rev-vdW-DF2 gives rubidium iodide [F-43m] a formation energy of -1.36 eV per atom. In the lab, RbI (B1, Fm-3m) shows a formation enthalpy of -333.9 kJ/mol (298.15 K). PBEsol gives Ir1 O4 Re1 [Cmmm] a density of 11.43 g/cm³ and a states at Fermi level of 0.38 per eV per atom. r2SCAN+rVV10 gives orthorhombic-I zirconium(IV) oxide a density of 6.08 g/cm³, an energy above competing phases of 7 meV/atom and a cohesive energy of 7.69 eV/atom. In experiments on ZrO2 (phase not stated), the density is 5.68 g/cm³ (powder, 298 K) and the cohesive energy is 7.7 eV per atom (heat of atomization, solid oxide). PBE predicts that La3Al [Pnma] has a formation energy of -0.13 eV per atom. r2SCAN predicts that Ac1 Lu1 S3 [Pnma] has a density of 6.49 g/cm³, an energy above competing phases of -42 meV/atom and a cohesive energy of 5.82 eV/atom. r2SCAN+U gives Cr5 F13 [P2_1/m] a density of 3.77 g/cm³ and an energy above competing phases of 33 meV/atom. HSEsol gives RbAg3Se2 [P-3m1] a calculated least direct gap of 2.80 eV, a density of 5.05 g/cm³ and an energy above competing phases of 35 meV/atom. r2SCAN+U predicts that F6 Fe1 O1 Sb1 [C2] has a volume of 14.9 Å³ per atom. r2SCAN gives Fe1 Ir1 Mn1 O4 [Imma] a largest atomic moment of 3.84 μB, a magnetisation of 0.00 T, a size of the spin polarisation at Fermi level of 100 % and a lead of parallel spins over the best other order of -177 meV per magnetic atom. r2SCAN gives Cr4 Fe9 Mg3 O24 [R3] a magnetic moment of 0.20 μB per atom. HSE06 predicts that ZnCr2O4 [Fd-3m] has a calculated least direct gap of 4.60 eV. HSE06 predicts that wolframite-type manganese(II) molybdate [P2/c] has a calculated band gap of 2.81 eV. r2SCAN+rVV10 with independent particles and HSE06's gap, at 589 nm gives Cs2 Hf1 Li2 Te4 [C222] (gap: HSE06, wavelength: 589, thickness: 500) a refractive index at 589 nm, if that lies below the direct gap of 2.40 and a birefringence at 589 nm, if that lies below the direct gap of 0.023. r2SCAN gives DySI [P21/c] a formation energy of -2.02 eV per atom. r2SCAN gives Al1 C2 Cs1 O6 [R-3c] a volume of 13.1 Å³ per atom. r2SCAN predicts that K1 Nb1 O6 Sr1 Ti1 [R3m] has a calculated band gap of 2.52 eV.